r²SCAN run on Ca3Rh7Ga2 [R-3m, No. 166] finished: calculated VBM–CBM gap = 0.00 eV
r²SCAN run on Ca3CuGa3Sn2 [P-62m, No. 189] finished: Sn 5s PDOS per atom integrated over occupied states = 1.5, mean energy of the filled tin 5s states measured from the Fermi level = -7.29 eV, Sn 5p PDOS per atom integrated over occupied states = 3.4, mean energy of the filled tin 5p states measured from the Fermi level = -2.08 eV
r²SCAN run on SrBi4Si3O13 [P63] finished: E_f = -2.29 eV atom⁻¹
r2SCAN+U run on BiCoPtO6 [P-31c, No. 163] finished: spectral reflectance R(λ) at 450 nm = 21 %, spectral reflectance R(λ) at 550 nm = 16 %, spectral reflectance R(λ) at 633 nm = 15 %, spectral reflectance R(λ) at 650 nm = 17 %